First-principles data

r2SCAN run on tetragonal NbWMo3 (I4mm), (110)-oriented surface, 6.7 Å slab finished: N(E) within ~0.2 eV of E_F = 0.978 states/eV per atom
PBEsol run on monoclinic Zr2IrZn (P21/m), (010)-oriented surface, 6.5 Å slab finished: N(E) within ~0.2 eV of E_F = 0.786 states/eV per atom
PBEsol run on tetragonal Ir3Pt (I4/mmm) finished: N(E) within ~0.2 eV of E_F = 1.049 states/eV per atom, ⟨v_F⟩ = 4.892 10⁵ m/s
PBEsol run on Sr6Rh2Ag (P-31m) finished: N(E) within ~0.2 eV of E_F = 0.585 states/eV per atom
PBEsol run on tetragonal RhAu2Zn3 (P4/mmm) finished: N(E) within ~0.2 eV of E_F = 0.255 states/eV per atom
r2SCAN run on orthorhombic NiGe (Pnma), (100)-oriented surface, 10.6 Å slab finished: N(E) within ~0.2 eV of E_F = 0.416 states/eV per atom
PBEsol run on Fe3AlGe (R-3m), (10-11) surface, 12.6 Å film finished: N(E) within ~0.2 eV of E_F = 0.645 states/eV per atom, spin polarisation of the electronic states near the Fermi level = -30.18 %, largest local spin magnetic moment μ_spin = 2.077 Bohr magnetons
r2SCAN run on trigonal Rh5Co (P-3m1), (10-10)-oriented surface, 4.6 Å slab finished: N(E) within ~0.2 eV of E_F = 1.218 states/eV per atom, spin polarisation of the electronic states near the Fermi level = -13.54 %, largest local spin magnetic moment μ_spin = 2.240 Bohr magnetons
rMS-RPBEl run on TaPt2 (I4/mmm), (110) surface, 11.9 Å film finished: N(E) within ~0.2 eV of E_F = 0.492 states/eV per atom
r2SCAN+SOC run on trigonal La2Pt3PdSn2 (P3m1), (11-20)-oriented surface, 11.5 Å slab finished: N(E) within ~0.2 eV of E_F = 0.632 states/eV per atom
TM run on hexagonal MnFe3 (P63/mmc), (0001)-oriented surface, 5.8 Å slab finished: N(E) within ~0.2 eV of E_F = 1.031 states/eV per atom, spin polarisation of the electronic states near the Fermi level = -65.18 %, largest local spin magnetic moment μ_spin = 3.800 Bohr magnetons
TM run on orthorhombic TaWMo2 (Immm) finished: N(E) within ~0.2 eV of E_F = 0.410 states/eV per atom, ⟨v_F⟩ = 7.471 10⁵ m/s
BEEF-vdW run on monoclinic FeCo4Ni8 (C2/m), (001)-oriented surface, 10.1 Å slab finished: N(E) within ~0.2 eV of E_F = 1.148 states/eV per atom, spin polarisation of the electronic states near the Fermi level = -72.16 %, largest local spin magnetic moment μ_spin = 2.629 Bohr magnetons
HISS run on orthorhombic TiRu6Al5 (Cmmm), (010)-oriented surface, 6.3 Å slab finished: N(E) within ~0.2 eV of E_F = 0.329 states/eV per atom
r2SCAN run on monoclinic Ca2Au2Al (C2/c) finished: N(E) within ~0.2 eV of E_F = 0.521 states/eV per atom
r2SCAN run on orthorhombic TiIrGe (Pnma), (001)-oriented surface, 7.3 Å slab finished: N(E) within ~0.2 eV of E_F = 0.667 states/eV per atom
HSE06 run on tetragonal BaRhIrSn2 (P4/nmm), (100)-oriented surface, 9.2 Å slab finished: N(E) within ~0.2 eV of E_F = 0.452 states/eV per atom
r2SCAN run on HfTiCu, (110) thin film, thickness t ≈ 11 Å finished: N(E) within ~0.2 eV of E_F = 0.999 states/eV per atom
HISS run on tetragonal Co3Al2Si (P4/mmm) finished: N(E) within ~0.2 eV of E_F = 0.242 states/eV per atom, spin polarisation of the electronic states near the Fermi level = -0.93 %, largest local spin magnetic moment μ_spin = 1.058 Bohr magnetons
HISS run on tetragonal Hf5VRu4 (P4/mmm), (110)-oriented surface, 9.1 Å slab finished: N(E) within ~0.2 eV of E_F = 0.317 states/eV per atom, spin polarisation of the electronic states near the Fermi level = 0.62 %, largest local spin magnetic moment μ_spin = 2.800 Bohr magnetons
LDA run on tetragonal MnPd4 (I4/m) (remark: not the ground state) finished: N(E) within ~0.2 eV of E_F = 1.165 states/eV per atom, spin polarisation of the electronic states near the Fermi level = 24.11 %, largest local spin magnetic moment μ_spin = 3.754 Bohr magnetons
PBEsol run on orthorhombic SrIn5 (Cmmm), (100)-oriented surface, 9.4 Å slab finished: N(E) within ~0.2 eV of E_F = 0.567 states/eV per atom
r2SCAN run on Mo5Pt4 (I4/mmm), (110) surface, 11.8 Å film finished: N(E) within ~0.2 eV of E_F = 0.994 states/eV per atom
PBEsol run on YbRu2Ge2 (I4/mmm), (100) surface, 8.4 Å film (remark: doubtful: the average over energy may be far from the value at the Fermi level itself, and can even change the other way) finished: N(E) within ~0.2 eV of E_F = 2.042 states/eV per atom
r2SCAN run on tetragonal TiNbSb (P4/nmm), (100)-oriented surface, 8.8 Å slab finished: N(E) within ~0.2 eV of E_F = 0.893 states/eV per atom
LDA (VWN) run on Pt2CuZn (R-3m), (11-20) surface, 8.3 Å film finished: N(E) within ~0.2 eV of E_F = 0.552 states/eV per atom
PBEsol run on tetragonal ScAg4 (I4/m) finished: N(E) within ~0.2 eV of E_F = 0.346 states/eV per atom
HSE12 run on tetragonal AgCu3 (P4/mmm), (110)-oriented surface, 5.7 Å slab finished: N(E) within ~0.2 eV of E_F = 0.257 states/eV per atom
r2SCAN+D3(BJ) run on trigonal Nb2V2CN3 (P3m1), (11-20)-oriented surface, 4.3 Å slab finished: N(E) within ~0.2 eV of E_F = 0.717 states/eV per atom
PBEsol run on Au3In2Bi2 (C2/m), (001) surface, 17.2 Å film finished: N(E) within ~0.2 eV of E_F = 0.370 states/eV per atom
HSE12s run on La3Cu2Zn7 (C2/m), (100) surface, 13.2 Å film finished: N(E) within ~0.2 eV of E_F = 0.502 states/eV per atom
r2SCAN+rVV10 run on monoclinic Mn2Zn5 (C2/c), (110)-oriented surface, 8.6 Å slab (remark: not the ground state) finished: N(E) within ~0.2 eV of E_F = 0.479 states/eV per atom, largest local spin magnetic moment μ_spin = 4.112 Bohr magnetons